Zn2Hf2BiSb (space group Imma)
functional: BEEF-vdW
remark: doubtful: it includes the strain energy of another functional's geometry
excess enthalpy over a mechanical mixture of P4/nmm ZnHfBi and P4/nmm ZnHfSb: 7.744 meV/atom